Simulation summary

| Crystal | Functional | Remark | Potential energy at the permeation saddle point relative to infinite gas–sheet separation [eV] | Translocation barrier measured from the physisorption minimum [eV] |
|---|---|---|---|---|
| one Ne atom on free-standing graphene with a six-atom hole (one ring) | rev-vdW-DF2 on r²SCAN+rVV10 geometries | r2SCAN+rVV10 missed its lab check on the few such cases measured; partly strain, at r2SCAN+rVV10's lattice constant | 0.158 | 0.196 |